formula & space group & functional & result \\
\hline
La3WO6(BO3) & P63 & DFT (r2SCAN) & Raman shift of the strongest line 799 1/cm; strongest Raman peak area as % of total spectral area 19; Raman scattering efficiency S of the strongest mode 130 ×10⁻⁹ per cm per sr; Raman efficiency summed over all modes 670 ×10⁻⁹ per cm per sr; directionally averaged high-frequency permittivity 4.21 \\
ZnIn$_2$Te$_2$S$_2$ & P1 & r²SCAN+rVV10 and r²SCAN & Raman shift of the strongest line 142 1/cm; strongest Raman peak area as % of total spectral area 39; Raman scattering efficiency S of the strongest mode 5800 ×10⁻⁹ per cm per sr; Raman efficiency summed over all modes 15000 ×10⁻⁹ per cm per sr; directionally averaged high-frequency permittivity 7.28 \\
Au$_2$CuAl & Fm$\bar{3}$m & DFT (r2SCAN) & Raman shift of the strongest line 96 1/cm \\
Ba(ClO$_3$)$_2$ & Fdd2 & DFT (r2SCAN) & Raman shift of the strongest line 941 1/cm; strongest Raman peak area as % of total spectral area 23; Raman scattering efficiency S of the strongest mode 92 ×10⁻⁹ per cm per sr; Raman efficiency summed over all modes 400 ×10⁻⁹ per cm per sr; directionally averaged high-frequency permittivity 2.52 \\
InSb4F13 & I-4 & DFT (r2SCAN) & Raman shift of the strongest line 532 1/cm; strongest Raman peak area as % of total spectral area 25; Raman scattering efficiency S of the strongest mode 120 ×10⁻⁹ per cm per sr; Raman efficiency summed over all modes 490 ×10⁻⁹ per cm per sr; directionally averaged high-frequency permittivity 2.86 \\
ordered Ge$_{0.3125}$Si$_{0.6875}$ & P1 & DFT (r2SCAN) & Raman shift of the strongest line 497 1/cm; strongest Raman peak area as % of total spectral area 11; Raman scattering efficiency S of the strongest mode 1100 ×10⁻⁹ per cm per sr; Raman efficiency summed over all modes 11000 ×10⁻⁹ per cm per sr; directionally averaged high-frequency permittivity 12.61 \\
wolframite InTaO$_4$ & P2/c & DFT (r2SCAN) & Raman shift of the strongest line 361 1/cm; strongest Raman peak area as % of total spectral area 15; Raman scattering efficiency S of the strongest mode 94 ×10⁻⁹ per cm per sr; Raman efficiency summed over all modes 650 ×10⁻⁹ per cm per sr; directionally averaged high-frequency permittivity 4.50 \\
GaAlO$_3$ & R32 & DFT (r2SCAN) & Raman shift of the strongest line 674 1/cm; strongest Raman peak area as % of total spectral area 56; Raman scattering efficiency S of the strongest mode 26 ×10⁻⁹ per cm per sr; Raman efficiency summed over all modes 46 ×10⁻⁹ per cm per sr; directionally averaged high-frequency permittivity 3.50 \\
Heusler Co$_2$HfSn & Fm$\bar{3}$m & DFT (r2SCAN) & Raman shift of the strongest line 202 1/cm \\
Al2Te5 & C2/m & r²SCAN+rVV10 and r²SCAN & Raman shift of the strongest line 142 1/cm; strongest Raman peak area as % of total spectral area 33; Raman scattering efficiency S of the strongest mode 10000 ×10⁻⁹ per cm per sr; Raman efficiency summed over all modes 31000 ×10⁻⁹ per cm per sr; directionally averaged high-frequency permittivity 10.01 \\
chalcopyrite BeSnAs2 & I-42d & DFT (r2SCAN) & Raman shift of the strongest line 188 1/cm; strongest Raman peak area as % of total spectral area 36; Raman scattering efficiency S of the strongest mode 15000 ×10⁻⁹ per cm per sr; Raman efficiency summed over all modes 42000 ×10⁻⁹ per cm per sr; directionally averaged high-frequency permittivity 11.46 \\
YNbPt$_2$Sn$_2$ & Pmn2$_1$ & DFT (r2SCAN) & Raman shift of the strongest line 234 1/cm; strongest Raman peak area as % of total spectral area 32; Raman scattering efficiency S of the strongest mode 7100 ×10⁻⁹ per cm per sr; Raman efficiency summed over all modes 22000 ×10⁻⁹ per cm per sr; directionally averaged high-frequency permittivity 17.99 \\
MgGa$_2$SiAs$_4$ & I$\bar{4}$2m & DFT (r2SCAN) & Raman shift of the strongest line 245 1/cm; strongest Raman peak area as % of total spectral area 29; Raman scattering efficiency S of the strongest mode 1300 ×10⁻⁹ per cm per sr; Raman efficiency summed over all modes 4500 ×10⁻⁹ per cm per sr; directionally averaged high-frequency permittivity 10.32 \\
NiAs-type NiTe & - & DFT (r2SCAN) & Raman shift of the strongest line 120 1/cm \\
La$_2$Ta$_2$O$_7$F$_2$ & C2/m & DFT (r2SCAN) & Raman shift of the strongest line 55 1/cm; strongest Raman peak area as % of total spectral area 23; Raman scattering efficiency S of the strongest mode 180 ×10⁻⁹ per cm per sr; Raman efficiency summed over all modes 810 ×10⁻⁹ per cm per sr; directionally averaged high-frequency permittivity 4.07 \\
Al$_9$Si$_2$O$_{16}$(BO$_3$) & Cm & DFT (r2SCAN) & Raman shift of the strongest line 386 1/cm; strongest Raman peak area as % of total spectral area 6; Raman scattering efficiency S of the strongest mode 1.7 ×10⁻⁹ per cm per sr; Raman efficiency summed over all modes 28 ×10⁻⁹ per cm per sr; directionally averaged high-frequency permittivity 2.68 \\
BaSrAuSb & F$\bar{4}$3m & r²SCAN+rVV10 and r²SCAN & Raman shift of the strongest line 104 1/cm; strongest Raman peak area as % of total spectral area 68; Raman scattering efficiency S of the strongest mode 4300 ×10⁻⁹ per cm per sr; Raman efficiency summed over all modes 6400 ×10⁻⁹ per cm per sr; directionally averaged high-frequency permittivity 16.50 \\
CaZn$_5$ & P6/mmm & DFT (r2SCAN) & Raman shift of the strongest line 129 1/cm \\
InOF & Fddd & DFT (r2SCAN) & Raman shift of the strongest line 277 1/cm; strongest Raman peak area as % of total spectral area 36; Raman scattering efficiency S of the strongest mode 15 ×10⁻⁹ per cm per sr; Raman efficiency summed over all modes 40 ×10⁻⁹ per cm per sr; directionally averaged high-frequency permittivity 3.47 \\
BaGe$_2$P$_2$ & P4$_2$mc & DFT (r2SCAN) & Raman shift of the strongest line 339 1/cm; strongest Raman peak area as % of total spectral area 27; Raman scattering efficiency S of the strongest mode 4700 ×10⁻⁹ per cm per sr; Raman efficiency summed over all modes 17000 ×10⁻⁹ per cm per sr; directionally averaged high-frequency permittivity 10.85 \\
ordered Mg$_{0.5}$Cd$_{0.5}$Te$_{0.25}$Se$_{0.75}$ & C2 & r²SCAN+rVV10 and r²SCAN & Raman shift of the strongest line 65 1/cm; strongest Raman peak area as % of total spectral area 38; Raman scattering efficiency S of the strongest mode 240 ×10⁻⁹ per cm per sr; Raman efficiency summed over all modes 620 ×10⁻⁹ per cm per sr; directionally averaged high-frequency permittivity 5.41 \\
chalcopyrite-type CuPN$_2$ & - & DFT (r2SCAN) & Raman shift of the strongest line 607 1/cm; strongest Raman peak area as % of total spectral area 71; Raman scattering efficiency S of the strongest mode 1100 ×10⁻⁹ per cm per sr; Raman efficiency summed over all modes 1500 ×10⁻⁹ per cm per sr; directionally averaged high-frequency permittivity 6.07 \\
BiBO3 & P21/c & DFT (r2SCAN) & Raman shift of the strongest line 88 1/cm; strongest Raman peak area as % of total spectral area 21; Raman scattering efficiency S of the strongest mode 360 ×10⁻⁹ per cm per sr; Raman efficiency summed over all modes 1700 ×10⁻⁹ per cm per sr; directionally averaged high-frequency permittivity 4.20 \\
Li$_2$SiO$_3$ & Cmc2$_1$ & DFT (r2SCAN) & Raman shift of the strongest line 978 1/cm; strongest Raman peak area as % of total spectral area 29; Raman scattering efficiency S of the strongest mode 15 ×10⁻⁹ per cm per sr; Raman efficiency summed over all modes 51 ×10⁻⁹ per cm per sr; directionally averaged high-frequency permittivity 2.56 \\